Within DFT-r2SCAN, BaCaCdPAs (Cmc21) is found to have a hole mass (harmonic mean over directions) of 0.439 m_e, a shear modulus (Hill average) of 29.18 GPa, a Young's modulus (Hill average) of 72.23 GPa, a Poisson's ratio (Hill average) of 0.238, a longitudinal speed of sound in a polycrystal of 4.228 km/s and a transverse speed of sound in a polycrystal of 2.480 km/s.
Na substituting for Ca in BaCaTe4 (P4/nbm) (1 in 8) was studied in PET-OMat-S+D3(BJ) (machine-learned potential), where its substitution energy equals 1.89 eV.
Pb substituting for Ga in K2LiGaAs2 (Cmce) (1 in 4) was studied in DFT (LDA) (remark: doubtful: it includes the strain energy of another functional's geometry), where its substitution energy equals 1.50 eV.
Within rMS-RPBEl, the (1 0 1) facet of Sr4Mg5La (P4/mmm) (12.0 Å thick film) is found to have a density of states within about 0.2 eV of the Fermi level of 1.037 states/eV per atom.